With DFT-PBEsol, we obtain for titanium replacing tantalum in Ta-Sn compound Ta2Sn [I4/mmm] (1 in 18) a DOS near E_F (about ±0.4 eV) of 0.524 states/eV per atom.